Q: What does HSE06 on r2SCAN geometries give for a recoiling Sb atom in GaSb (space group F-43m) (bonded to 4 Ga, 144-atom cell at 0 K, kicked about 3° off [100], 52° from pointing at a bonded neighbour, on a line that passes 2.0 Å from the Ga atom 4.7 Å ahead, one trajectory after a recoil of 13.1 eV) (remark: not checked against measurements; the atoms were still rearranging at a trajectory's end)?
A: The excess energy of the relaxed damaged cell over the undamaged cell is 1.56 eV.